SnBaF6 (R-3m), -1% uniaxial strain parallel to [11-20] by r²SCAN -> volume 15.1 Å³/atom
LuO2 (C2/m) by BEEF-vdW -> volume 12.6 Å³/atom
Zn4S3Se (Amm2) by LDA -> volume 19.5 Å³/atom
GeSi5 (Imm2) by r²SCAN -> volume 20.5 Å³/atom
BeZnTe2 (P-4m2), +0.75% uniaxial strain along [001] by r²SCAN -> volume 25.6 Å³/atom
In4Br3Cl (Cm) by HSE06 -> volume 33.4 Å³/atom
AlInZr2C (P4/mmm) by LDA -> volume 16.5 Å³/atom
GaFe3Si2 (P6/mmm) by r²SCAN -> volume 13.5 Å³/atom
CuCsSe (Cmcm), -1.2% uniaxial strain parallel to [100] by optPBE-vdW -> volume 37.2 Å³/atom
Ti4CN3 (P-3m1) by PET-OMat-S (machine-learned potential) -> volume 9.8 Å³/atom
NiRh5 (P4/mmm), +2% uniaxial strain parallel to [001] by PBEsol -> volume 13.1 Å³/atom
HgNa2Se2 (I4/mmm) by N12 -> volume 29.5 Å³/atom
Sn2In2AuSb (R-3m) by r²SCAN -> volume 25.7 Å³/atom
RhY2Si (Amm2) by LDA -> volume 20.6 Å³/atom
Al2Ga2Sr2TeS7 (Cm) by PBEsol -> volume 23.9 Å³/atom
Zn3AuAl2 (R-3m) by PBEsol -> volume 15.9 Å³/atom
RuCo3Mo4W2 (Amm2) by HSE06 -> volume 14.2 Å³/atom
HgGeF6 (R-3) by PBE0 -> volume 14.6 Å³/atom
Y3PdIn2Al3 (P-62m) by r²SCAN -> volume 21.9 Å³/atom
GeTi2SiSb2 (P-4m2) by optB86b-vdW -> volume 18.4 Å³/atom
Ni5Ti (Cmmm) by BLYP -> volume 12.0 Å³/atom
GaAlPdBa (R3m) by r²SCAN+SOC -> volume 25.4 Å³/atom
Pd2Zr3Hf (P4mm) by r²SCAN -> volume 19.8 Å³/atom
Ga2In2P3As (Fmm2) by r²SCAN -> volume 23.5 Å³/atom
Ga4InP5 (R3m), +1% uniaxial strain parallel to [0001] by GFN1-xTB (tight binding) -> volume 23.1 Å³/atom
Y2InO (R-3m) by LAK -> volume 21.6 Å³/atom
Ga5As4Sb (R3m) by WC -> volume 24.4 Å³/atom
HgBa2O2Cl2 (C2/m) by SCAN+rVV10 -> volume 24.3 Å³/atom
InGa3PAs3 (R3m), +2% uniaxial strain along [1-100] by r²SCANh -> volume 23.6 Å³/atom
Sn3PbSe3S (Amm2) by LAK (remark: doubtful: it relaxed to a cell whose proportions differ from the given one's by over 8%) -> volume 30.9 Å³/atom
GaBa2Si3 (Pmm2) by r²SCAN -> volume 25.8 Å³/atom
AuLiH2 (R-3m), -2% uniaxial strain parallel to [11-20] by PBEsol+D3 -> volume 9.4 Å³/atom